Formula  Case  Theory  Remark  Valence band edge E_v relative to the vacuum above the top surface [eV]  Conduction-band minimum (CBM) measured from the upper-surface vacuum level [eV]
a 4-layer stack of MoS2 in AbA BcB CbC BaB stacking  sites lettered from the bottom, anions in capitals  rev-vdW-DF2  not checked against measurements  -5.618  -4.635